According to r2SCAN, InRhY (space group #189) (r2SCAN structure) has a mean Fermi velocity of 4.25 ×10⁵ m/s.
According to LAK, CaCu5-type LaCu5 (space group P6/mmm) (r2SCAN structure) has a mean Fermi velocity of 5.38 ×10⁵ m/s.
At the PBEsol level, LuPPt (space group #187) (r2SCAN structure) (remark: the lattice has imaginary phonons at 295 K in one or more functionals) shows a mean Fermi velocity of 6.83 ×10⁵ m/s.
According to LAK, NbTe4 (space group #124) (r2SCAN structure) (remark: without dispersion, so weakly bound layers or chains may lie too far apart) has a mean Fermi velocity of 4.95 ×10⁵ m/s.